vdW-DF3-opt1 predicts that HfNb$_{3}$C$_{2}$P$_{2}$ in P3m1 has a volume per atom of 13.8 Å3/atom.
MACE-MPA-0 (machine-learned potential) gives V$_{4}$Pd in Fmmm (at 12 GPa) a volume per atom of 12.9 Å3/atom.
r2SCAN+rVV10 predicts that Pb3GeSe4 in R-3m has a volume per atom of 29.9 Å3/atom.
PBEsol predicts that CuZnHgBSe4 in I-4 has a volume per atom of 20.6 Å3/atom.
r2SCAN predicts that LiScZrCoCu$_{2}$Al$_{3}$ in Pm has a volume per atom of 15.7 Å3/atom.
rev-vdW-DF2 gives carbon diselenide (CSe$_{2}$) in Pbcn a volume per atom of 29.4 Å3/atom.
EAM (force field) gives MoNi5 in P-62m a volume per atom of 11.6 Å3/atom.
EAM (force field) predicts that Pd3Cu3Au2 in Cmmm (+2% biaxial strain in the (001) plane) has a volume per atom of 14.4 Å3/atom.
r2SCAN+D3(BJ) predicts that C$_{10}$H$_{2}$F$_{4}$O$_{2}$Te in P-1 has a volume per atom of 12.3 Å3/atom.
MACE-MPA-0 (machine-learned potential) predicts that Mn$_{3}$CoMoGe$_{3}$ in P6$_{3}$22 has a volume per atom of 14.3 Å3/atom.
LDA gives Ti$_{2}$MnIn in P4/mmm a volume per atom of 15.1 Å3/atom.
PBEsol gives CoNi$_{12}$Au$_{3}$ in P4/mmm a volume per atom of 11.7 Å3/atom.
PBEsol predicts that Cs$_{2}$PbHgCl$_{6}$ in P4/mmm (P4/mmm order with 33% unlike pairs) has a volume per atom of 32.5 Å3/atom.
r2SCAN gives CoNi in Pmma (at 20 GPa) a volume per atom of 9.9 Å3/atom.
HSE06 predicts that TaW2Al5 in P4/mmm has a volume per atom of 15.4 Å3/atom.
r2SCAN predicts that BaMg2LaFe in Imma (Imma order) has a volume per atom of 28.1 Å3/atom.